| Compound | Space group | Method | Result | observed |
|---|---|---|---|---|
| Co2GeO3 | #2 | r²SCAN+U and HSE06 | highest polar LO phonon frequency 705 cm-1 | - |
| cadmium sulfide | #186 | r²SCAN+rVV10 | energy above hull (E_hull) 0.0 meV/atom; cohesive energy 2.99 eV/atom; D_calc 4.79 g/cm3 | CdS (hexagonal, P63mc): density 4.82 g/cm³ (298 K); CdS (phase not stated): cohesive energy 132 kcal/mol (four-coordinate structure) |